- Fe8Hg2Al3B8 (space group Immm): r²SCAN (remark: the magnetic order is undecided) largest atom-resolved magnetic moment 1.62 μB, saturation magnetisation μ_0M_s 0.64 T, Fermi-level spin polarization magnitude 53 %, E(lowest non-FM order) − E(FM) 1.6 meV per magnetic atom
- strontium rhodium boride (SrRh₃B₂) (space group P6/mmm, No. 191): GGA-PBE E_f -0.5 eV/atom